Calculated properties

crystal	symmetry	case	method	remark	result
HF(a) + O(a) → OH(a) + F(a) on Mo(111)	-	-	harmonic transition-state theory on rev-vdW-DF2	this method missed its lab check on barriers; a lower minimum than the products' lies just after the saddle	log10 of the reverse reaction rate per site in s⁻¹ at unit coverages and 300 °C 3.6
gaseous SnCl3(NSi2H6)	-	name: trichloro(disilylamido)tin	binary-encounter-Bethe (BEB) theory on Hartree-Fock orbitals with an ωB97M-V threshold	not checked against measurements	total electron impact ionisation cross-section at 100 eV 20.3 Å²; total electron impact ionisation cross-section at 200 eV 15.6 Å²; total electron impact ionisation cross-section at 500 eV 8.87 Å²; total electron impact ionisation cross-section at 1000 eV 5.31 Å²
a free-standing (101) film of 8 cation layers cut from polar orthorhombic (Pca21) Hf0.5Zr0.5O2	-	polar axis c, Hf and Zr in alternate planes, with 2 H2O taken up on each face per 37 Å² cell	r2SCAN on r2SCAN+rVV10 geometries	not checked against measurements	ΔE_bulk of the parent phase relative to the m-phase (P21/c) 54.6 meV per cation
surface reaction HCl* + O* → OH* + Cl* on the Si-terminated tetragonal MoSi2(112) surface	-	-	rev-vdW-DF2	not checked against measurements	Δ_rE for separately adsorbed species -1.68 eV
adsorbate-free Ru(0001) surface	-	ordered monolayer of the carboxylic acid C11H5F17O2 (R-COOH → RCOO* + ½ H2, R = 1H,1H,2H,2H-perfluorodecyl), coverage 2.65 molecules nm⁻², 1 per surface cell	BEEF-vdW on rev-vdW-DF2 geometries	this kind of calculation missed its lab check; such changes were mostly too negative	ΔWF upon coating -0.43 eV
alpha-quartz SiO2	P3221	Ge on Si's site next to interstitial F, charge 0, spin 1/2, about C1 symmetry	HSE06	HSE06, which gave the structure, may spread the hole too far	total spin population on the F atoms 0.23 electrons; total spin population on the Ge atoms -0.01 electrons; total spin population on the O atoms 0.79 electrons; total spin population on the Si atoms -0.01 electrons
fluorine-terminated bixbyite-type In2O3(111) with a F surface density of 10.1 nm⁻²	-	etch step *InF4 + *O + HF(g) + HF(g) → *InF4-F + *O-H + HF(g) (HF splitting its H-F bond over InF4 and O, with a second HF as the proton's relay), 1.78 nm² supercell	ωB97M-V//r2SCAN+rVV10	not checked against measurements; a barrierless path may exist; a higher saddle may lie on the way; the saddle covers only a later part of the step; the saddle covers only part of the step; the saddle may be that of another motion; the surface has many forms, and lower ones may exist	E_a,rev (from the adsorbed products) 0.26 eV
gaseous Ir(CO)(PF3)	-	name: carbonyl(trifluorophosphine)iridium	binary-encounter-Bethe (BEB) theory on Hartree-Fock orbitals with an ωB97M-V threshold	not checked against measurements; Hartree-Fock's electronic state may differ from DFT's	total electron impact ionisation cross-section at 70 eV 13.1 Å²; total electron impact ionisation cross-section at 100 eV 13.4 Å²; total electron impact ionisation cross-section at 200 eV 11.5 Å²; total electron impact ionisation cross-section at 500 eV 7.27 Å²; total electron impact ionisation cross-section at 1000 eV 4.55 Å²
shorted Hf0.5Zr0.5O2 FeCAP (Pca21 phase, (001) orientation) with TiN(110) on both sides	-	single-domain ordered-alloy slab with 8 cation planes, rock-salt-structured TiN strained to match it, abrupt contacts, P = 0 for cubic fluorite	PBEsol on r2SCAN+rVV10 geometries	the same calculation in HSE06 missed its lab check	electron Schottky barrier height with polarization pointing away from the interface 1.66 eV; n-type Schottky barrier with polarisation pointing towards the interface 0.62 eV; hole Schottky barrier height with polarization pointing away from the interface 2.34 eV; hole Schottky barrier height with polarization pointing toward the interface 3.39 eV
AlCl3/θ-TaN(0001) with a full monolayer of NH on the next-layer N positions	-	adsorbed as the whole molecule, 1.12 per square nanometre	r2SCAN+rVV10	not checked against measurements; an idealized termination; counts from the monomer, though the vapour can be largely dimers; a bond of the surface opens	adsorbate binding energy E_b (more negative = stronger binding) -2.06 eV
solid C3H12BN (SMILES [BH3-][N+](C)(C)C)	-	molecular crystal, space group R3m, 1 formula unit per primitive cell	rev-vdW-DF2	this method missed its lab check on differences between like compounds	ΔZPE of sublimation -4.1 kJ/mol
second intermediate in the aqueous cleavage of the Si-O bond of Si(OH)3-OB(OH)3⁻ (a cluster model of borosilicate glass) by F⁻	-	3 further explicit waters, etchant at 1 mol/L, associative path; at this point: adduct	B3LYP-D4/C-PCM	continuum solvation is poor at so high a charge	r(Si–O_leaving) 1.903 Å; silicon–fluorine distance in the new bond 1.706 Å; bond angle between the newly attached and departing groups 178 °
self-trapped holes (a peroxide at charge +2) in amorphous In-Ga-Zn oxide (In:Ga:Zn = 2:1:3)	-	on atoms within a few Å of an O site at the top of the valence band, originally bonded to Zn at 1.89 Å, Zn at 1.92 Å, Zn at 1.96 Å, In at 2.11 Å, Fermi level at the conduction band minimum, against the perfect film	DD-PBE0	a learned potential made the glass; not checked against measurements, and a related check on crystals missed; one site in one model	E^f (q = +2) 3.13 eV
dissociative (e,2e) reaction of gas-phase OsO yielding Os⁺ and atomic O	-	-	CCSD(T)//ωB97X-D3(BJ)	not checked against measurements; a large triples correction; a ground state's spin is unsure; lacks the spin-orbit correction	0 K thermochemical limit for the reaction 13.29 eV
wurtzite-type GaN with boron substituted on 16.7% of the cation sites	-	unstressed, one Ga40B8N48 SQS, uniform polarity inversion across the flat-layer hexagonal state	LDA	-	half of the polarisation reversal 2P_s along the c-axis 145.6 μC/cm²
Al2O3/Al0.25Ga0.75N(0001) interface	-	O atom (bonded to 4 Al at 1.86 to 2.25 Å; 3.2 Å into the amorphous Al2O3 from the interface at the N face (000-1) of Al0.25Ga0.75N) in a stack	r2SCAN ΔSCF on HSE06 geometries	atoms' shifts narrowly missed their lab check; one small model of the interface; the glass has partly ordered	O 1s core-electron binding energy shift (ΔCEBE), with the a-Al2O3 interior average set to zero 0.33 eV
a free-standing (001) film of 4 cation layers cut from polar orthorhombic (Pca21) ZrO2	-	polar axis c, with 2 H2O taken up on each face and 1 × (H⁺ taken off on the positive face and H⁺ added on the negative face) per 27 Å² cell	HSE06 on r2SCAN+rVV10 geometries	not checked against measurements; sensitive to the arrangement of H; the k-mesh can miss a band edge	electron affinity of the P+ face measured from the bulk E_C 1.36 eV; electron affinity χ of the negatively poled surface, referenced to the bulk conduction band minimum 0.89 eV
Ga2O3 (amorphous)	-	O atom (bonded to 3 Ga; 3.56 Å from the defect) at an O vacancy holding one H (charge +1; as H on metal; the missing O was bonded to 3 Ga; nearest metals Ga at 1.7 Å, Ga at 1.8 Å, Ga at 2.4 Å, Ga at 3.0 Å and Ga at 3.1 Å)	HSE06 on r2SCAN geometries	such values missed their lab check; a learned potential made the glass; includes a lasting rearrangement of the glass	¹⁷O quadrupole coupling C_Q (eQV_zz/h) 5.72 MHz
(CH3)2NNH2_ads on nickel (111)	-	-	detailed balance with unit sticking on rev-vdW-DF2	this method missed its lab check on binding energies	common logarithm of the desorption rate coefficient k_des in s⁻¹ at 200 °C 3.5; common logarithm of the desorption rate coefficient k_des in s⁻¹ at 300 °C 6.0; common logarithm of the desorption rate coefficient k_des in s⁻¹ at 400 °C 7.6
the gas-phase reaction SiBrI3 → SiBrI + I2	-	-	RPBE//PBE0-D3(BJ)	not checked against measurements	ΔH_rxn at 298 K 222.4 kJ/mol
zinc-blende indium arsenide	F-43m, #216	point defect C(In), charge state +1	PBEsol	from a small supercell, whose images affect the defect strongly; the host's gap nearly or wholly closes in this functional	C self-force constant (same in all directions) 9.5 eV/Å²
gaseous C2HF	-	name: fluoroacetylene	ωB97M-V//ωB97X-D3(BJ)	-	C 2p AO contribution to the ionized MO (vertical ionization) 82 %; F 2p AO contribution to the ionized MO (vertical ionization) 12 %; proportion of the orbital losing an electron on vertical ionization that is not described by the free atoms' occupied shells 6 %; RMS radius of the orbital vacated by vertical ionization 1.2 Å
rock salt Ga0.75Sc0.25N with In on 12.5% of the cation sites	-	stress-free, one quasi-random Ga30Sc12In6N48 cell	r2SCAN+rVV10	-	mean net Bader charge of Ga 1.70 e; mean net Bader charge of Sc 1.93 e; mean net Bader charge of In 1.69 e; mean net Bader charge of N -1.75 e
incoming H atom adsorbed on Ir(111) with 2.9 CH2CHCH2 per nm² already on the surface	-	supercell area of 1.03 nm²	rev-vdW-DF2	-	Bader charge on the adsorbate (net) -0.12 e; adsorption-induced work function change 0.04 eV; highest harmonic vibrational frequency of the adsorbate 2084 1/cm